Calculated properties

At the HISS level, O vacancy in amorphous Ga–Zn–O with a cation ratio Ga:Zn of 1:1 (Fermi level at the conduction band minimum, against ½O2) (remark: a learned potential made the glass; not checked against measurements) shows a standard deviation of the formation energy over sites, charge state +2 of 0.97 eV and a standard deviation of the formation energy over sites, charge state 0 of 0.38 eV.

According to hybrid DFT (HSE06), Cl on Ge's site in diamond-cubic Ge in Fd-3m (remark: this method missed its lab check) has a highest stable charge state of 1 e and a lower end of the stable charge-state range of -1 e.

At the harmonic transition-state theory on rev-vdW-DF2 level, the reaction cyclo[CH2CH2CHCHCH]* → CpH* + H* on Si-terminated C54-TiSi2(111) (remark: this method missed its lab check on barriers) shows a log10 kf(200 °C) in s⁻¹ of 6.5, a log10 kf(300 °C) in s⁻¹ of 7.6, a log10 kf(400 °C) in s⁻¹ of 8.4 and a log10 of the site-normalized backward rate constant in s⁻¹ at unit coverages, 300 °C of 9.7.

According to rev-vdW-DF2, Co_1 on clean RuAl(110) (remark: the same calculation in r2SCAN+rVV10 missed its lab check on metal adatoms) has an atomic adsorption energy with respect to the isolated atom (negative means binding) of -4.160 eV.

At the r²SCAN-D4//ωB97X-D3(BJ) level, Cl⁻ formation from gaseous CrO2Cl2 by electron-induced ion-pair dissociation, leaving CrO2Cl⁺ (remark: not checked against measurements) shows a thermochemical threshold at 0 K of 10.18 eV.

According to ωB97M-V//ωB97X-D3(BJ), the gas-phase dissociative ionization e⁻ + InMe(OtBu) → InMe + OtBu⁺ (rearranged) + 2 e⁻ (remark: not checked against measurements) has a thermochemical threshold at 0 K of 7.75 eV.

According to RPBE//r²SCAN+rVV10, the reaction Hf(acac)2* + 2 Cl* → Hf vacancy + HfCl2(acac)2(g) at a top Hf atom (originally bonded to 4 O and 3 Cl) on chlorinated monoclinic HfO2(-111) surface at a Cl coverage of 9.2 nm⁻² (1.31 nm² cell) (remark: not checked against measurements; includes the strain of a crowded layer; may include a rearrangement of the surface) has an etch product desorption energy of -1.36 eV.

According to transition-state theory on r²SCAN+rVV10 (no better than guessing on published processes), the initial uptake of bis(cyclopentadienyl)dihydridomolybdenum after the inhibitor (dimethylamino)trimethylsilane (100 Pa; a layer with a one-molecule gap in each cell wherever it stays) on clean molybdenum (110) versus OH-terminated amorphous SiO2 (4.1 OH/nm²) (precursor at 10 Pa) (remark: this method missed its lab check on sticking probabilities; first steps on ideal surfaces, not a film's selectivity; one patch of a glass that a learned potential made; the slab has a lower form; this approach missed its lab check on selectivity; uptake on Mo(110) may be too high; uptake on SiO2 is rough) has a log10 of the Mo(110)/SiO2 uptake rate ratio at 150 °C of 26.0 and a log10 of the Mo(110)/SiO2 uptake rate ratio at 250 °C of 21.9.

According to DFT (r2SCAN), a Ga atom (bonded to 5 O; 3.06 Å from the defect) at interstitial H (charge +1; as a hydroxyl; nearest metals Ga at 2.5 Å, Ga at 2.7 Å, Ga at 2.8 Å, Ga at 2.8 Å and Ga at 2.8 Å) in amorphous Ga2O3 (remark: such values missed their lab check; a learned potential made the glass; the sign means little, as η is near 1) has a C_Q(⁷¹Ga) of 10.8 MHz and a ηQ of 0.95.

According to hybrid DFT (HSE06), interstitial C in rhombohedral Bi2Te3 in R-3m (remark: a lower state may be missing; spin-orbit coupling matters here, and is left out; a charge may not be stable; this method missed its lab check) has a (+3/+4) level relative to the valence band maximum of 0.20 eV, a (+3/+4) level's depth below the conduction band minimum of 0.63 eV, a (+2/+3) level relative to the valence band maximum of 0.22 eV and a (+2/+3) level's depth below the conduction band minimum of 0.61 eV.

According to ωB97M-V without VV10//ωB97X-D3(BJ), gaseous Fe(CO)3(OH2) (name: aquatricarbonyliron) (remark: not checked against measurements) has a static isotropic electronic polarizability α_iso of 13.0 Å^3.

At the DFT (r2SCAN) level, Co substituting for Al at the Σ5 (210)[001] symmetric tilt grain boundary in L1_2-Al3Sc (most stable site, one solute atom per 1.12 nm²) shows a nearest Al neighbor distance of the Co solute of 2.38 Å, a nearest Sc neighbor distance of the Co solute of 3.02 Å, a μ_Hirshfeld(Co solute) of 0.00 μB and a Voronoi volume of the Co solute of 15.9 Å^3.

According to optB88-vdW//r²SCAN+rVV10, the reaction N-H* + BCl3 → N-BCl2* + HCl on a-Si2N2O (NH2: 1.7 nm⁻², OH: 3.4 nm⁻², NH: 3.4 nm⁻²) (1.18 nm² cell) (remark: not checked against measurements; its edge-sharing tetrahedra may be unusually reactive; one patch of a glass that a learned potential made; the adsorbed by-product has given its proton to another atom; the slab has a lower form) has a reaction energy to the adsorbed products, relative to the separated reactants of -1.15 eV and a desorption energy E_des of the gas-phase product of 0.67 eV.

At the RPBE level, Ti on Si's site paired with one Si vacancy in pentatitanium trisilicide (Ti5Si3) in P63/mcm (remark: the same calculation in r2SCAN missed its lab check on diffusion in compounds; a lower path may exist) shows a basal-plane migration energy of 3.20 eV, an Ea for diffusion in the a–b plane, formation energy included, stoichiometric material at 300 °C of 6.36 eV and an activation energy for basal migration, measured from the lowest-lying metastable configuration on the path of 3.14 eV.

According to DD-r²SCAN + one-dimensional multiphonon theory with HSE06 coupling, Co on the B site in cubic boron arsenide in F-43m (net spin 2 μB at charge 0 and 3 μB at charge -1) (remark: from an extrapolated curve; other routes probably dominate; such values missed their lab check badly, and real capture can be far faster) has a direct NMP hole capture cross section, 300 K, charge state -1 of 1.5e-17 cm².

According to r²SCAN on r²SCAN+rVV10 geometries, one CO2 molecule in organosilicate glass (SiCOH) with CH3/Si = 1/3 (Si30C10O55H30 model) (at one cell's bottleneck, in a ring of 11 Si and 11 O atoms, centred 2.1 Å from the nearest atom of the undisturbed glass, closest contact O to H 2.34 Å) (remark: not checked against measurements; the glass is a bond-switching model) has an activation energy for permeation, from the gas phase to the top of the easiest path through the glass of 0.59 eV and a migration energy Em (deepest site to the peak of the lowest-barrier path across the glass) of 0.79 eV.

According to DFT (r2SCAN), Os on Ru's site at the I1 stacking fault on (0001) in ruthenium (Ru) in P63/mmc (remark: this method missed its lab check) has a Δγ per 1% of sites (dilute random solution estimate) of 0.5 mJ/m².

According to r²SCAN + T-matrix and Boltzmann transport, interstitial Si in aluminum nitride (AlN) (charge +4, no free-carrier scattering, averaged over directions) (remark: this method missed its lab check on dopants that give free carriers; the defect's scattering is probably a little low; rough, as an atom is too loosely held to be harmonic) has a number density of defects degrading the 300 K lattice thermal conductivity by 10% of 2.7e+18 cm^-3 and a number density of defects degrading the 300 K lattice thermal conductivity by 50% of 3.6e+19 cm^-3.

At the r²SCAN+rVV10 level, an m-Hf0.5Zr0.5O2 (001) slab in vacuum (P21/c, 6 cation layers) (Hf and Zr in alternate planes, with 2 HCl taken up on each face per 27 Å² cell) (remark: not checked against measurements) shows a surface excess stress parallel to the cell edge of length 5.11 Å (positive values indicate tension) of -3.96 N/m, an in-plane surface stress normal to the 5.11 Å lattice vector (positive = tensile) of -1.79 N/m and an absolute shear surface stress along the 5.11 Å lattice vector of 1.09 N/m.

At the rev-vdW-DF2 level, BHI2/Mo(321) (remark: this method missed its lab check; some starts fell apart, so it may be short-lived) shows a ΔE_ads (negative for stable adsorption) of -1.40 eV and a formation energy relative to HI(g), BH3(g) and H2(g) of -2.66 eV.

According to transition-state theory on r²SCAN+rVV10, HfCl4 adsorbed on a full inhibitor layer of 2,2,6,6-tetramethyl-3,5-heptanedione (enol) (bound by Hthd + OH* → C11H19O2* + H2O; 1.4 per nm²) on amorphous SiO2 with 4.1 OH per nm² (1.45 nm² cell) (remark: not checked against measurements; one patch of a glass that a learned potential made; the reference layer relaxed to a lower form; the slab has a lower form; with estimated vibrations) has a kB T² d ln k_des/dT for molecular desorption at 250 °C of 1.01 eV, a log10(ν_des / s⁻¹) for desorption of the intact molecule at 250 °C of 18.2, a base-10 logarithm of the rate constant for desorption of the intact molecule in s⁻¹ at 150 °C of 6.1, a base-10 logarithm of the rate constant for desorption of the intact molecule in s⁻¹ at 250 °C of 8.4 and a base-10 logarithm of the rate constant for desorption of the intact molecule in s⁻¹ at 350 °C of 10.0.

According to CCSD(T)//ωB97X-D3(BJ), the gas-phase dissociative ionization e⁻ + GaCl(OEt) → Ga(OEt) + Cl⁺ + 2 e⁻ (remark: not checked against measurements) has a thermochemical threshold at 0 K of 14.99 eV.

According to r²SCAN on r²SCAN+rVV10 geometries, an O atom (bonded to C, and to Si of the surface; O-C 1.20 Å, O-surface Si 1.95 Å) of intact adsorbed Cr(CO)6 on bare (100)-oriented silicon surface with asymmetric dimers in a primitive (2×2) pattern (coverage 0.85 per nm²) has a Bader effective charge of oxygen in the ground state of -1.35 e.

At the transition-state theory on r²SCAN+rVV10 level, the reaction O-H* + MoO2Cl2 → O-MoO2Cl* + HCl on amorphous Ta2O5 with 4.7 OH per nm² (1.27 nm² cell, gas at 10 Pa) (remark: this method missed its lab check on sticking probabilities; a higher saddle may lie on the way; a lower path may exist; a proton moves first, over the path's highest saddle; one patch of a glass that a learned potential made; other bonds change too; the slab has a lower form; with estimated vibrations) shows a log10 of the back-reaction rate constant in s⁻¹ at 250 °C of 12.6 and a base-10 logarithm of the reactive sticking coefficient, 250 °C of 0.0.

At the PBEsol on HSE06 geometries level, Co on the Ga site in IGZO (InGaZnO4) in P2/m (Ga and Zn ordered in rows, charge +1, spin 3/2, about Cs symmetry, nucleus: Zn with 4 O at 1.97 to 2.01 Å, 3.36 Å from the atom with the most spin, mean of 2 alike) (remark: the ground state is unsure; the isotropic part lacks core polarization) shows an a_iso(⁶⁷Zn) of 1.94 MHz and a ⁶⁷Zn anisotropic hyperfine constant b (A∥ = a + 2b) of 0.66 MHz.

According to r²SCAN+rVV10, the reaction Be (adatom) + In (top layer) → Be (top layer) + In (adatom) (incorporation of an adatom) on bare InN(11-20) (1.40 nm² cell) has a Bader charge of the Be atom (as an adatom) of 1.02 e and a Bader charge of the Be atom (in the top layer) of 1.71 e.

At the RPBE//rev-vdW-DF2 level, the reaction Rh(acac)(CO)2* + H* → Rh(CO)2* + Hacac* on Rh(111) precovered with 10.2 H per nm² (1.57 nm² cell, Hacac: acetylacetone (enol), acac: acetylacetonate) (remark: the barrier may be too low, as DFT didn't follow the whole path; DFT didn't follow the whole path) shows an activation energy relative to the separately adsorbed reactants of 1.80 eV.

At the DFT (PBEsol) level, a 6-atom Au cluster on monolayer MoS2 (unreacted with the surface) (remark: the same calculation in r2SCAN+rVV10 missed its lab check; the flat form isn't level) shows an energy of the heaped or upright form less the flat-lying form of -0.26 eV.

According to DFT-LDA, wurtzite-structure Al0.75Sc0.25N containing 4.17 at.% zinc and 4.17 at.% hafnium relative to total cations (stress-free, one quasi-random Al32Sc12Hf2Zn2N48 cell) has a piezoelectrically stiffened longitudinal sound velocity along the c axis of 8.24 km/s.

At the B2GP-PLYP-D3(BJ)//ωB97X-D3(BJ) level, the gas-phase dissociative electron attachment e⁻ + C2F5Cl → CF3CFCl⁻ + F (parent molecule: chloropentafluoroethane) (remark: not checked against measurements) shows a thermochemical threshold at 0 K of 2.86 eV.

At the scalar-relativistic MP2 level, an isolated pair of neutral Ba and Lu atoms (lowest electronic state found, relative to the separate atoms) (remark: not checked against measurements; less sure, as one determinant describes the pair poorly) shows an interatomic potential at 2 Å of 6.949 eV and an interatomic potential at 2.8 Å of 0.542 eV.

At the r²SCAN-D4/SMD//B3LYP-D4 with no outer waters level, the aqueous conversion of [Zr(O2)(OH)3(H2O)]⁻ (roughly trigonal prismatic, singlet, ligand bound by 2 O) to [Zr(O2)(OH)3]⁻ (trigonal bipyramidal, singlet, ligand bound by 2 O) (balanced by liquid water; ligand, in any protonation state: peroxide) (remark: not checked against measurements) shows a ΔG°(25 °C) of 6.3 kJ mol⁻¹.